Calculated properties

compound	theory	remark	hole barrier from the lower sheet into the upper [eV]
1L-ZrSeS/1L-platinum disulfide	r²SCAN+rVV10 with HSE06 band edges	this method failed a lab check: barrier for holes	-0.652
1L-cadmium bromide/1L-indium monoselenide	r²SCAN+rVV10 with HSE06 band edges	this method failed a lab check: barrier for holes	1.44
1L-lead iodide/1L-MoxW1−xSe2 (x = 0.25)	r²SCAN+rVV10 with HSE06 band edges	this method failed a lab check: barrier for holes	1.45
1L-indium oxybromide/1L-MoSTe	r²SCAN+rVV10 with HSE06 band edges	this method failed a lab check: barrier for holes	3.10
ScOBr on ZrSSe	r²SCAN+rVV10 with HSE06 band edges	this method failed a lab check: barrier for holes	1.77
1L-zirconium triselenide/1L-In2Se3-tet	r²SCAN+rVV10 with HSE06 band edges	this method failed a lab check: barrier for holes	0.282
Mo0.75W0.25Te2 on MoTeS	r²SCAN+rVV10 with HSE06 band edges	this method failed a lab check: barrier for holes	-1.08
1L-indium oxybromide/1L-MoxW1−xSe2 (x = 0.75)	r²SCAN+rVV10 with HSE06 band edges	this method failed a lab check: barrier for holes	2.40
1L-WSSe/1L-zirconium disulfide	r²SCAN+rVV10 with HSE06 band edges	this method failed a lab check: barrier for holes	-1.71